[HISS] As dangling bond (backed by two Ga) with S in place of the As near the interface of Al2O3 on As-terminated GaAs(001), 0.7 Å into the GaAs from interface 1, the upper As-terminated (001) face of GaAs against Al2O3 (remark: one site in one model; not checked against measurements): passivation reaction energy (negative if exothermic) exchanging atoms with orthorhombic S8 and grey As (Fermi level at mid-gap of GaAs) = -1.11 eV